## α-cristobalite SiO2(101) with 4.9 Si-CH3 per nm², surface C atom (bonded to 3 H, and to O of the adsorbate; 1.4 Å above the adsorbate-free surface's top heavy atom) beside reacted O3 (turned into CH3O3 (with CH3 from the slab, on Si)), coverage 0.61 per nm²
HSE06 ΔSCF on r2SCAN+rVV10 geometries results
remark: its lab check passed, but had no case like this; other products may be lower
core-level C 1s binding energy (from the vacuum level of the adsorbate-free surface, calibrated to one measured line): 291.75 eV